Simulation summary

Calculations on Sc2S in P-3m1 (+3.6% uniaxial strain along [1-100]) with WC yield a lowest optical-branch frequency at the BZ center (negative for an imaginary mode) of 177.0 cm-1.